1. La2ScAlO6 (space group P4/mbm, tetragonal): DFT (PBEsol) mass per unit volume 6.238 g/cc, average nearest-neighbor distance 2.048 angstrom, lattice parameter along the a axis 5.512 angstrom, lattice constant c 7.811 angstrom
2. cadmium oxide (space group P4/nmm, tetragonal): rVV10 (remark: doubtful) DOS near E_F (about ±0.4 eV) 0.130 states/eV per atom
3. Ti2IrNiSi2 (space group P21/m), -0.75% uniaxial strain along [001]: DFT (PBE) longest Si bond length in the first coordination shell 2.695 angstrom, strain averaged over the two transverse directions 0.252 %
4. CdHgZn2S4 (space group P3m1, trigonal), (0001) plane strained biaxially by +2%, remaining dimensions unchanged: Stillinger-Weber (force field) E_strained − E_unstrained 10.48 meV/atom, mean in-plane normal stress in the tension-positive convention 3.642 GPa
5. ordered Cd0.5Mg0.5 (space group P-6m2, hexagonal): DFT (PBEsol) DOS near E_F (about ±0.2 eV) 0.306 states/eV per atom, ⟨v_F⟩ 11.09 10⁵ m/s
6. CsNaClI (space group R3m): DFT (LDA) formation energy per atom -1.82 eV/atom
7. IrPtGeSi (space group Pm), +0.5% biaxial strain in the (010) plane: PET-OMat-S (machine-learned potential) E_strained − E_unstrained 0.535 meV/atom, mean in-plane normal stress in the tension-positive convention 1.056 GPa
8. Mg4As2S (space group P3m1), P3m1 order with 50% unlike pairs: PW91 configurational energy relative to the ordered P-6m2 structure containing 100% unlike pairs 70.60 meV/atom
9. Y3AlO6 (space group Cm, monoclinic), +1.2% isotropic strain within the (001) plane: DFT (PBE) reciprocal of the direction-averaged inverse hole effective mass 3.116 m₀
10. NdGd2AlO6 (space group Cmc21, orthorhombic): PBE+U volume per atom 14.3 A^3/atom
11. ZnSiSb2 (space group R3m): PET-OMat-S (machine-learned potential) (remark: without LO-TO splitting) highest Γ-point phonon frequency 338 1/cm
12. NbSiC2 (space group Ima2, orthorhombic): PET-OMat-S (machine-learned potential) formation energy per atom 0.18 eV/atom
13. Ni3Ag3Al2 (space group Pmm2), +1% biaxial strain in the (001) plane: EAM (force field) volume per atom 15.3 A^3/atom
14. Co2S2O9 (space group Fdd2, orthorhombic): DFT (r2SCAN) largest atomic spin magnetic moment 1.140 Bohr magnetons
15. MnFeNi2 (space group Pmmm, orthorhombic): MEAM (force field) (remark: doubtful: it relaxed to a cell whose proportions differ from the given one's by over 8%) volume per atom 11.6 A^3/atom
16. Er2V3Sn5 (space group Cmc21, orthorhombic): DFT (PBE) volume per atom 22.5 A^3/atom